| crystal | space group | system | functional | ¹¹B quadrupolar coupling constant CQ [MHz] | N↑ − N↓ in the atom's Voronoi cell [electrons] |
|---|---|---|---|---|---|
| cubic BN | No. 216 | Mg at the B position neighboring Mg at the B position (Mg_B–Mg_B), charge -1, spin 1/2, about C2v symmetry, nucleus: B with 4 N at 1.53 to 1.58 Å, 4.05 Å from the atom with the most spin, mean of 2 alike | r2SCAN on HSE06 geometries | -0.38 | 0.002 |